r2SCAN meta-GGA run on Y₂ScZn [P4mm] finished: Zn quadrupolar coupling constant CQ (absolute value) = 2.25 MHz, highest-frequency Zn NQR line = 0.661 MHz
r²SCAN+rVV10 with HSE06 band edges run on R3m Sb2TeSe2(0001) on Pnma SnSe(100) (remark: this method missed its lab check) finished: hole barrier from Sb₂TeSe₂ into SnSe = -0.23 eV, electron barrier from SnSe into Sb₂TeSe₂ = -0.87 eV
r²SCAN+rVV10 run on Cs9InO4 [I4/mcm] finished: average volume per atom = 56 Å^3/atom
r2SCAN meta-GGA run on ordered Ba₃In₀.₅Al₀.₅ [I4/mmm] finished: Al quadrupolar coupling constant CQ (absolute value) = 2.47 MHz, highest-frequency Al NQR line = 0.740 MHz
r2SCAN meta-GGA run on ScAuZn₃ [Imm2] finished: Au quadrupolar coupling constant CQ (absolute value) = 69.4 MHz, highest-frequency Au NQR line = 38.9 MHz
r2SCAN meta-GGA run on Ti₃Ir₂CuGa₂Al [Amm2] finished: electric field gradient Vzz at Ir = 18.0 ×10²¹ V/m², asymmetry parameter of the electric field gradient at Ir = 0.35, Ir quadrupolar coupling constant CQ (absolute value) = 355 MHz, highest-frequency Ir NQR line = 181 MHz
r2SCAN meta-GGA run on SnIrTe [P2₁/c] finished: electric field gradient Vzz at Ir = 14.1 ×10²¹ V/m², asymmetry parameter of the electric field gradient at Ir = 0.22, Ir quadrupolar coupling constant CQ (absolute value) = 278 MHz, highest-frequency Ir NQR line = 140 MHz
r²SCAN + spin-orbit coupling run on NiPd4Au2 [Cmmm] finished: magnetic anisotropy energy density = 0.066 MJ/m³, anisotropy energy E_ani = 0.044 meV per magnetic atom
r²SCAN with HSE06 band edges run on Cu2AlBS4 [I-4], Gd on Cu's site, site 2c at 0 0.5 0.25, in the growth that favours it most finished: formation energy (charge +2, Fermi level at VBM) = 1.37 eV
HSE06 hybrid DFT run on hafnon (HfSiO₄), La_Hf-Al_Si associate (remark: Al_Si–La_Hf can rearrange into a lower defect) finished: E_bind (isolated defects minus complex) for Al_Si⁰ + La_Hf⁰ ⇌ (Al_Si–La_Hf)⁰ = 0.22 eV
r2SCAN meta-GGA run on La3Ni8Au [R3m], 197Au Mössbauer spectrum finished: electric quadrupole splitting at the gold nucleus = -0.25 mm/s, electric field gradient Vzz at Au = -2.33 ×10²¹ V/m², asymmetry parameter of the electric field gradient at Au = 0.00
DD-RSH-CAM run on Ca₂BiF [P2₁/c], V_Bi finished: charge-state transition level (2+/+) referenced to the VBM = 0.52 eV, charge-state transition level (2+/+) under the CBM = 1.23 eV, charge-state transition level (+/0) referenced to the VBM = 1.58 eV, charge-state transition level (+/0) under the CBM = 0.17 eV
r2SCAN meta-GGA run on monoclinic Ag₃VO₄ finished: polaronic electron mass = 2.7 m_0
r²SCAN+rVV10 run on AgIrCl₆ [C2], 193Ir Mössbauer spectrum finished: electric quadrupole splitting at the iridium nucleus = 0.49 mm/s, electric field gradient Vzz at Ir = 3.00 ×10²¹ V/m², asymmetry parameter of the electric field gradient at Ir = 0.56
r2SCAN meta-GGA run on MgBeSe₂ [I4̄2d] (remark: signs depend on the cell's orientation) finished: r41 (ionic) = 0.81 pm/V, r63 (ionic) = 0.73 pm/V
r2SCAN meta-GGA run on La₈CoAu₂ [C2/m] finished: Au quadrupolar coupling constant CQ (absolute value) = 272 MHz, highest-frequency Au NQR line = 142 MHz